orthorhombic InBi (space group Pmmn), biaxially strained by -3% in the (001) plane, cell otherwise fixed | r2SCAN+D4 (remark: doubtful: it includes the strain energy of another functional's geometry) | strain energy per atom: 34.56 meV per atom
orthorhombic Fe₃NiB₂ (space group Cmcm), (001) plane strained biaxially by -2% | PET-OMat-S (machine-learned potential) | strain energy per atom: 8.739 meV per atom | avg. in-plane stress (+ = tension): -7.731 GPa
W₂MoS₆, free-standing 2D crystal, both in-plane lattice constants changed by +1% | PET-OMat-S+D3(BJ) (machine-learned potential) | strain energy per atom: 2.857 meV per atom | mean in-plane 2D stress (positive = tensile): 1.560 N/m
trigonal ordered Mg₀.₅Zn₀.₅O (space group P3m1), (0001) plane strained biaxially by +0.8% | MACE-MPA-0 (machine-learned potential) | strain energy per atom: 1.054 meV per atom | avg. in-plane stress (+ = tension): 1.640 GPa
orthorhombic ordered In₀.₅Ga₀.₅Se₀.₂₅Te₀.₇₅ (space group Fmm2), (001) plane strained biaxially by -2.25% | DFT-LDA | strain energy per atom: 7.553 meV per atom | avg. in-plane stress (+ = tension): -2.013 GPa
1T-SnSe₂, +1.5% uniaxial deformation along [112̄0] | revPBE+D3(BJ) | strain energy per atom: 1.538 meV per atom | uniaxial tensile stress (negative in compression): 1.310 GPa
high-temperature clinoenstatite (MgSiO₃) (space group C2/c), (001) plane strained biaxially by +0.75% | PET-OMat-S (machine-learned potential) | strain energy per atom: 0.696 meV per atom | avg. in-plane stress (+ = tension): 1.317 GPa
beta-SiC, +3% strain along [110], no Poisson relaxation | GFN1-xTB (tight binding) | strain energy per atom: 12.49 meV per atom | uniaxial tensile stress (negative in compression): 11.59 GPa
KBSi2O6 (space group P212121), +3% uniaxial strain along [001], other dimensions held | r2SCAN meta-GGA | strain energy per atom: 5.335 meV per atom | uniaxial tensile stress (negative in compression): 4.667 GPa
BiSb3Te6 (space group R3m), +1% biaxial strain in the (0001) plane, other dimensions held | PBE+D3(BJ) | strain energy per atom: 1.887 meV per atom | avg. in-plane stress (+ = tension): 0.940 GPa
monoclinic ordered Ga₀.₂₅In₀.₇₅N (space group Pm), (001) plane strained biaxially by +1% | PET-MAD-S 1.6 (machine-learned potential) | strain energy per atom: 2.252 meV per atom | avg. in-plane stress (+ = tension): 2.484 GPa
β′-AgZn (space group Pm-3m), -0.75% biaxial strain in the (001) plane | PET-OMat-S (machine-learned potential) | strain energy per atom: 0.084 meV per atom | avg. in-plane stress (+ = tension): -0.090 GPa
orthorhombic Mo₂Fe (space group Fmmm), +3% uniaxial deformation along [001] | PET-OMat-S (machine-learned potential) | strain energy per atom: 7.064 meV per atom | uniaxial tensile stress (negative in compression): 5.481 GPa
pyrochlore Dy₂Hf₂O₇, +1% uniaxial deformation along [110] | PET-OMat-S (machine-learned potential) | strain energy per atom: 1.017 meV per atom | uniaxial tensile stress (negative in compression): 2.448 GPa
rhombohedral LiBiO₃ (space group R3̄c), (0001) plane strained biaxially by -1% | SevenNet-l3i5 (machine-learned potential) | strain energy per atom: 1.419 meV per atom | avg. in-plane stress (+ = tension): -1.785 GPa
monoclinic MgHfSi₂O₇ (space group C2), (010) plane strained biaxially by +1.2% | PET-MAD-S 1.6 (machine-learned potential) | strain energy per atom: 2.473 meV per atom | avg. in-plane stress (+ = tension): 2.905 GPa